Computed values

Q: What does DFT-LDA give for monoclinic ordered HfSi0.25Ge0.75 (#6) (remark: doubtful: it includes the strain energy of another functional's geometry)?
A: The energy of mixing from HfGe and HfSi in the Pnma structure is 5.485 meV/atom.